Calculated properties

* cesium superoxide (space group I4/mmm), F-on-O substitution, 1-in-16 doping, with -2% equibiaxial strain parallel to (001): PBEsol substitution energy -0.71 eV
* B2AsSb (space group R3m), P substituting for As, 1 in 16: HSE06@PBE computed widest gap near the Fermi level 1.264 eV, computed gap between filled and empty levels 1.264 eV